r2SCAN predicts that Mo-for-Si substitution at the (103)[010] symmetric tilt grain boundary in MoSi2 with the C11b structure (lowest-energy configuration, 0.99 nm² per antisite atom) has a shortest Mo-Si distance from the antisite atom of 2.49 Å, a shortest Mo-Mo distance from the antisite atom of 2.56 Å, a Bader charge of the Mo antisite atom of 0.38 e, a Hirshfeld magnetic moment of the Mo antisite atom of 0.00 μB and a Voronoi volume of the Mo antisite atom of 13.9 Å³.